DFT results

Compound & Space group & System & Functional & Remark & Result \\
\hline
alpha-Sn & Fd$\bar{3}$m, No. 227 & substitutional tellurium dopant, 1-in-32 replacement & DFT (r2SCAN) & - & lattice constant a 6.607 Å; ⟨d$_{NN}$⟩ (dopant site, 4-fold coordination) 3.006 Å; ΔV$_{atom}$/V$_{atom}$ 1.835 % \\
AlPt$_{3}$ & P4/mbm, No. 127 & scandium at the aluminum position, 1-in-8 replacement & DFT-PBEsol & - & substitutional energy -1.16 eV \\
AlGa$_{3}$PSb$_{3}$ & P3m1, No. 156 & - & hybrid DFT (HSE06) & - & calculated direct gap E$_{g}$,dir 0.463 eV \\
Zn$_{2}$AgMg$_{5}$ & Fmmm, No. 69 & aluminum at the zinc position, 1-in-8 replacement & r2SCAN+SOC & doubtful: it includes the strain energy of another functional's geometry & substitutional energy 0.54 eV \\
In$_{2}$PAs & P3m1, No. 156 & - & DFT (r2SCAN) & - & lattice constant a 3.917 Å; c-axis lattice parameter 6.679 Å \\
Al$_{4}$CuPd$_{2}$ & P4/mmm, No. 123 & gallium at the aluminum position, 1-in-16 replacement & DFT (r2SCAN) & - & average DOS within approximately ±0.4 eV of the Fermi level 0.285 states/eV per atom \\
BeCdZn2S4 & Cm & P substituting for S (site 1 of 8), 1 in 16 & hybrid DFT (HSE06) & - & calculated occupied-unoccupied gap 0.000 eV \\
NbAlC & P4/nmm & neutral C vacancy, 48-atom cell & optB88-vdW & - & average DOS within approximately ±0.4 eV of the Fermi level 0.457 states/eV per atom \\
Y3Te2Se & I4/mmm & (110) surface, 5.9 Å film & r2SCAN+SOC & - & work function Φ 3.16 eV \\
InAu$_{6}$Cr & P4/mmm, No. 123 & neutral gold-on-indium antisite, 32-atom supercell, referenced to the pure elements & hybrid DFT (HSE06) & not the ground state; doubtful: it includes the strain energy of another functional's geometry & energy of formation 0.40 eV \\
Mg3TiTa3N8 & R-3m & neutral Ta vacancy, 30-atom cell, from the pure elements & hybrid DFT (HSE06) & doubtful: it includes the strain energy of another functional's geometry & energy of formation 9.35 eV \\
Cs2MoBr6 & Fm-3m & Se substituting for Br, 1 in 24 & DFT (r2SCAN) & - & lattice constant a 10.84 Å; average distance from the dopant atom to the nearest neighboring atom 2.255 Å; ΔV$_{atom}$/V$_{atom}$ 0.566 % \\
SnInPd$_{2}$Sr (100) surface & P4/nmm, No. 129 & 9.3-Å-thick slab & vdW-DF-C09 & - & average DOS within approximately ±0.2 eV of the Fermi level 0.580 states/eV per atom \\
InAgIrMg (110) surface & F$\bar{4}$3m, No. 216 & 4.6-Å-thick slab & hybrid DFT (HSE06) & - & work function Φ 3.99 eV \\
Ti$_{2}$WNbC$_{4}$ & R$\bar{3}$m, No. 166 & neutral missing tungsten atom, 32-site supercell & DFT (r2SCAN) & - & average DOS within approximately ±0.4 eV of the Fermi level 0.270 states/eV per atom \\
Pd$_{7}$Pt$_{2}$ & P$\bar{6}$2m, No. 189 & - & HISS & - & average DOS within approximately ±0.4 eV of the Fermi level 1.129 states/eV per atom \\